First-principles data

CH2CC* → CH2C* + C* on Ru/Si-terminated RuSi(110) (CsCl structure) by optB88-vdW//rev-vdW-DF2 (remark: the same calculation in rev-vdW-DF2 missed its lab check) -> energy barrier for the surface reaction from the adsorbed initial state 1.59 eV
MoO(NH)(OH)Cl2* → MoO(NH)Cl2* + OH* on the Mo/N-terminated β-Mo2N(001) surface by rev-vdW-DF2 (remark: this method missed its lab check) -> energy barrier for the surface reaction from the adsorbed initial state 0.61 eV
H loss from cyclo[CH2CH2CH2CHCH]* to the surface, giving cyclo[CH2CH2CHCHCH]* + H*, on Co/Si-terminated CoSi2(110) by optB88-vdW//rev-vdW-DF2 (remark: the same calculation in rev-vdW-DF2 missed its lab check) -> energy barrier for the surface reaction from the adsorbed initial state 1.01 eV, TS energy vs. gas-phase reactant -0.48 eV
reaction Ni(tmeda)Cl* → NiCl* + tmeda* on Ni-terminated δ-Ni2Si(100) (axes b < a < c), tmeda: tetramethylethylenediamine by rev-vdW-DF2 (remark: this method missed its lab check; the barrier may be far too high, as the path may not begin at the reactant's lowest pose) -> energy barrier for the surface reaction from the adsorbed initial state 0.51 eV
SiHCH3* dissociation into CH3* and SiH* on Co(0001) by RPBE//rev-vdW-DF2 -> energy barrier for the surface reaction from the adsorbed initial state 1.31 eV
CH3CH(ads) → CH2CH(ads) + H(ads) on the Ir(211) surface by r2SCAN+rVV10//rev-vdW-DF2 (remark: the same calculation in rev-vdW-DF2 missed its lab check) -> energy barrier for the surface reaction from the adsorbed initial state 0.14 eV
SiHCl(ads) → SiH(ads) + Cl(ads) on the Mo(321) surface by optB88-vdW//rev-vdW-DF2 (remark: the same calculation in rev-vdW-DF2 missed its lab check) -> energy barrier for the surface reaction from the adsorbed initial state 0.11 eV
surface reaction SiHN(C(CH3)(NCH(CH3)2))(CH(CH3)2)(ads) → SiN(C(CH3)(NCH(CH3)2))(CH(CH3)2)(ads) + H(ads) on NiSi2(111) (Si termination) by r2SCAN+rVV10//rev-vdW-DF2 (remark: the same calculation in rev-vdW-DF2 missed its lab check) -> energy barrier for the surface reaction from the adsorbed initial state 0.40 eV